Calculated properties

[rev-vdW-DF2] the reaction SiH3Cl* → SiH2Cl* + H* on Si-terminated MnP-type RhSi(011) (axes b < a < c) precovered with 4.4 PF3 per nm², 1.58 nm² cell (remark: this method missed its lab check on clean surfaces' barriers): reverse activation barrier from the separately adsorbed products = 0.66 eV
[RPBE//rev-vdW-DF2] bond scission in CH3OH* to give CH3* and OH* on Mo(110) with a pre-existing N(CH3)2 adlayer of density 4.5 nm⁻², 1.12 nm² of surface per periodic cell (remark: the layer rearranges into a higher form than its reference, and a lower one may exist; only an estimate, as no saddle converged): reverse activation barrier from the separately adsorbed products = 2.10 eV, energy of the transition state relative to the gas-phase reactant = 1.62 eV
[rev-vdW-DF2] decomposition of surface-bound CH3CH2I to surface-bound CH2CH2I and H on Ru(0001) with 9.8 coadsorbed CO per nm², 1.02 nm² of surface per periodic cell (remark: this method missed its lab check on clean surfaces' barriers; an adsorbed state may be short-lived; only an estimate, as no saddle converged; further bonds break past the saddle): reverse activation barrier from the separately adsorbed products = 0.40 eV
[rev-vdW-DF2] SiH3CH3* → SiH2CH3* + H* elementary reaction on Si-terminated PtSi ((011) facet, axes b < a < c) with an F precoverage of 5.1 per nm², 1.58 nm² of surface per periodic cell (remark: this method missed its lab check on clean surfaces' barriers): reverse activation barrier from the separately adsorbed products = 0.35 eV
[RPBE//rev-vdW-DF2] Cl loss from adsorbed SiH3Cl to give SiH3* and Cl* on the Co/Si termination of CoSi(100) after preadsorption of 3.4 CH2CHCH2/nm², 1.17 nm² of surface per periodic cell (remark: the layer rearranges into a higher form than its reference, and a lower one may exist): reverse activation barrier from the separately adsorbed products = 1.08 eV, energy of the transition state relative to the gas-phase reactant = 1.33 eV, energy of the transition state less that on the clean surface, both relative to the gas = 1.68 eV
[r²SCAN+rVV10//rev-vdW-DF2] decomposition of surface-bound N2O to surface-bound NO and N on Ir(111) with 7.8 coadsorbed CO per nm², 1.03 nm² of surface per periodic cell (remark: the same calculation in rev-vdW-DF2 missed its lab check on clean surfaces' barriers; the barrier may be too high, as the path starts above the reactants' lowest state; the layer rearranges into a higher form than its reference, and a lower one may exist): reverse activation barrier from the separately adsorbed products = 1.63 eV, energy of the transition state relative to the gas-phase reactant = 0.26 eV, energy of the transition state less that on the clean surface, both relative to the gas = 0.62 eV
[optB88-vdW//rev-vdW-DF2] SiH2Cl2* → SiHCl2* + H* on NiSi(111) (Ni/Si-terminated) with 1.9 nm⁻² of preadsorbed N,N'-dimethylacetamidinate, 1.54 nm² cell, Me-amd: N,N'-dimethylacetamidinate (remark: the same calculation in rev-vdW-DF2 missed its lab check on clean surfaces' barriers; the layer rearranges into a higher form than its reference, and a lower one may exist; the barrier may be too high, as the path starts above the reactants' lowest state; the search may have missed a lower arrangement of the layer; the saddle is mainly another motion than the bond's breaking): reverse activation barrier from the separately adsorbed products = 1.63 eV
[RPBE//rev-vdW-DF2] SiH3Cl* → SiH2Cl* + H* on Ru/Si-terminated RuSi(110) (CsCl-type) with 14.4 Si per nm² already adsorbed, 0.97 nm² of surface per periodic cell (remark: the surface itself rearranges): reverse activation barrier from the separately adsorbed products = 1.30 eV
[rev-vdW-DF2] the reaction Si2H6* → 2 SiH3* on Si-terminated tetragonal MoSi2(112) precovered with 19.4 Mo per nm², 1.24 nm² cell (remark: this method missed its lab check on clean surfaces' barriers; the surface itself rearranges; an adsorbed state may be short-lived; the layer rearranges into a lower form than its reference; the path may rise further; only an estimate, as no saddle converged; further bonds break past the saddle): reverse activation barrier from the separately adsorbed products = 2.13 eV
[optB88-vdW//rev-vdW-DF2] surface reaction HF(a) → F(a) + H(a) over Si-terminated Mo3Si(110) precovered by F at 17.7 per nm², 1.35 nm² of surface per periodic cell (remark: the same calculation in rev-vdW-DF2 missed its lab check on clean surfaces' barriers; the surface itself rearranges; the layer rearranges into a higher form than its reference, and a lower one may exist; the barrier may be too high, as the path starts above the reactants' lowest state): reverse activation barrier from the separately adsorbed products = 1.81 eV
[rev-vdW-DF2] the reaction SiH2Cl2* → SiH2Cl* + Cl* on Si-terminated tetragonal WSi2(112) precovered with 18.5 W per nm², 1.24 nm² cell (remark: this method missed its lab check on clean surfaces' barriers; an adsorbed state may be short-lived; the layer is metastable; only an estimate, as no saddle converged; further bonds break past the saddle): reverse activation barrier from the separately adsorbed products = 1.23 eV
[r²SCAN+rVV10//rev-vdW-DF2] decomposition of surface-bound Si2H6 to surface-bound SiH3SiH2 and H on Si-terminated CoSi2(111) bearing a Cp precoverage of 2.7 per nm², 1.49 nm² of surface per periodic cell (remark: the same calculation in rev-vdW-DF2 missed its lab check on clean surfaces' barriers; the layer rearranges into a higher form than its reference, and a lower one may exist; the barrier may be far too high, as the path may not begin at the reactant's lowest pose; the search may have missed a lower arrangement of the layer; DFT didn't follow the whole path): reverse activation barrier from the separately adsorbed products = 1.64 eV
[RPBE//rev-vdW-DF2] HCOOH* + F* → HCOO* + HF* over Rh(111) at an F precoverage of 9.9 per nm², 1.01 nm² of surface per periodic cell (remark: an adsorbed state may be short-lived; only an estimate, as no saddle converged): reverse activation barrier from the separately adsorbed products = 1.23 eV
[optB88-vdW//rev-vdW-DF2] elementary step Ir(C2H4)* → C2H4* + Ir* on an Al/Ir-terminated IrAl(110) slab carrying 5.9 preadsorbed AlCl per nm², 1.02 nm² of surface per periodic cell (remark: the same calculation in rev-vdW-DF2 missed its lab check on clean surfaces' barriers; an adsorbed state may be short-lived; the layer rearranges into a higher form than its reference, and a lower one may exist; only an estimate, as no saddle converged): reverse activation barrier from the separately adsorbed products = 1.46 eV
[r²SCAN+rVV10//rev-vdW-DF2] reaction Rh(Cp)* → Rh(cyclo[CCHCHCHCH])* + H* on Al/Rh-terminated RhAl(110) precovered with 2.0 Al(CH3) per nm², 1.01 nm² of surface per periodic cell (remark: the same calculation in rev-vdW-DF2 missed its lab check on clean surfaces' barriers; an adsorbed state may be short-lived): reverse activation barrier from the separately adsorbed products = 0.65 eV
[r²SCAN+rVV10//rev-vdW-DF2] reaction Ir(Me-amd)(CO)* → Ir(Me-amd)* + CO* on Si-terminated IrSi(011) (axes b < a < c) precovered with 15.3 Si per nm², 1.57 nm² cell, Me-amd: N,N'-dimethylacetamidinate (remark: the same calculation in rev-vdW-DF2 missed its lab check on clean surfaces' barriers; the surface itself rearranges; the layer rearranges into a higher form than its reference, and a lower one may exist; the layer is metastable): reverse activation barrier from the separately adsorbed products = 1.32 eV
[rev-vdW-DF2] reaction cyclo[C(CHCH2)CHCHCHCH]* → cyclo[C(CCH2)CHCHCHCH]* + H* on Ni-terminated δ-Ni2Si(100) (axes b < a < c) precovered with 15.3 Si per nm², 1.05 nm² of surface per periodic cell (remark: this method missed its lab check on clean surfaces' barriers; the surface itself rearranges; the barrier may be too high, as the path starts above the reactants' lowest state): reverse activation barrier from the separately adsorbed products = 1.41 eV